DFT results

With RPBE, we obtain for a lone Ti adatom at a step of V(110) whose edge runs along a close-packed row a relative energy of the lower-edge step site (terrace = 0) of -0.706 eV. With DFT (PBEsol), we obtain for a single Mg adatom at a square-microfacet (A-type) step on the Os(0001) surface a relative energy of the lower-edge step site (terrace = 0) of -0.963 eV. With DFT (PBEsol), we obtain for a single Zr adatom at a close-packed step of Ir(100) a relative energy of the lower-edge step site (terrace = 0) of -0.457 eV. Calculations on a lone Au adatom on stepped Zr(0001) at the B step (triangular microfacet) with r2SCAN+rVV10 (remark: the slab's magnetism may be an artefact) yield a relative energy of the lower-edge step site (terrace = 0) of -0.384 eV. With r2SCAN+rVV10, we obtain for a single Rh adatom at a square-microfacet (A-type) step on the Pd(111) surface (remark: the adatom is metastable, as it's lower once it enters or rearranges the surface; the slab's magnetism may be an artefact) a relative energy of the lower-edge step site (terrace = 0) of -1.127 eV. Calculations on a lone Au adatom at a step of Ta(110) whose edge runs along a close-packed row with RPBE yield a relative energy of the lower-edge step site (terrace = 0) of -0.137 eV. Calculations on a single Mg adatom at a B step (with a triangular microfacet) of Hf(0001) with r2SCAN+rVV10 (remark: the slab's magnetism may be an artefact) yield a relative energy of the lower-edge step site (terrace = 0) of -0.352 eV. With r2SCAN+rVV10, we obtain for a single Pd adatom at a square-microfacet (A-type) step on the Rh(111) surface (remark: the slab's magnetism may be an artefact) a relative energy of the lower-edge step site (terrace = 0) of -0.928 eV. Calculations on a lone Ir adatom at a step of Pt(100) whose edge runs along a close-packed row with DFT (PBEsol) (remark: the adatom is metastable, as it's lower once it enters or rearranges the surface; functionals disagree on its spin) yield a relative energy of the lower-edge step site (terrace = 0) of -0.336 eV. With DFT (PBEsol), we obtain for a single Nb adatom at a square-microfacet (A-type) step on the Cu(111) surface (remark: the adatom is metastable, as it's lower once it enters or rearranges the surface) a relative energy of the lower-edge step site (terrace = 0) of -1.167 eV. Calculations on a lone Ir adatom on stepped Re(0001) at the B step (triangular microfacet) with r2SCAN+rVV10 yield a relative energy of the lower-edge step site (terrace = 0) of -0.792 eV.